Simulation summary

Calculations on PbCNi3 (Pm-3m) with r2SCAN yield a DOS near EF (about ±0.2 eV) of 0.632 states/eV per atom.